Calculated properties

[DFT-r2SCAN] Li4ZnAl3 [P-4m2, No. 115]: atomic volume = 15.3 Å³ per atom
[DFT-r2SCAN] LaScRh2Ga2 [P-3m1, No. 164]: atomic volume = 19.7 Å³ per atom
[DFT-r2SCAN] NbRhPdPt [I-4m2]: atomic volume = 15.2 Å³ per atom
[DFT-r2SCAN] Ca3RhSi3 [Cmcm, No. 63]: atomic volume = 21.0 Å³ per atom